Computed values

At the r2SCAN level, Er₂CuGe₆ (Amm2) shows an absorption cross section per unit volume of a small sphere in water from 400 to 700 nm of 12 μm²/μm³ and an absorption cross section per unit volume of a small sphere in water from 700 to 1350 nm of 3.4 μm²/μm³.

At the r²SCAN+rVV10 level, Y₄Sb₃S (Cmmm) shows a hyperbolic bandwidth of 0.00 eV and an interband ε_2 averaged over 800–2500 nm of 3.2.

At the r2SCAN level, V₅Cr (Cmmm) shows a CIE 1976 lightness of 79, a redness (a*) of -2, a b* coordinate in CIELAB colour space of 3 and a chroma in the CIE L*a*b* colour space of 3.

At the r2SCAN level, Cd₂BeO₃ (Cmc2₁) shows a shear modulus G of 42.2 GPa, an elastic modulus (E) of 115 GPa, a negative ratio of transverse to axial strain of 0.36, a density of 6.47 g/cm³, a B of 138 GPa and an A_U of 0.20.

At the r2SCAN level, Ir₈Zn (I4/mmm) shows an Ir–Ir nearest-neighbor distance of 2.65 angstrom and a NN Ir–Zn separation of 2.71 angstrom.

According to r2SCAN, CaPbTi₂O₆ (Amm2) has an atomic volume of 12.7 Å^3/atom.

According to r²SCAN+rVV10 shifted to the HSE06 gap, LiCaBr3 (P21/m) has a refractive index n at 13° from [100] (λ = 589 nm) of 1.75, a refractive index n for 589 nm light polarised at 17° to the c axis of 1.77 and a refractive index for 589 nm light polarised parallel to the b-axis of 1.78.

At the HSE06 level, LaRh₆Ge₃Sb (P6̄m2) shows a computed energy band gap of 0.00 eV.